We ran r2SCAN ΔSCF on r2SCAN+rVV10 geometries on a surface Hf atom (bonded to 6 O, and to As of the adsorbate; 1.9 Å below the adsorbate-free surface's top heavy atom) beside intact adsorbed AsH3 on hydroxylated m-HfO2(-111) slab with 2.3 singly coordinated and 2.3 bridge-bonded OH groups per nm² of surface (coverage 0.76 per nm²) (remark: its lab check passed, but had no case like this; less sure for a transition metal in a compound) and found that its core-level Hf 4f7/2 binding-energy shift (relative to the substrate's own line) is 0.10 eV, its initial-state part of the Hf 4f7/2 shift (relative to the substrate's own line) is 0.09 eV and its final-state (screening) part of the Hf 4f7/2 shift (relative to the substrate's own line) is 0.01 eV.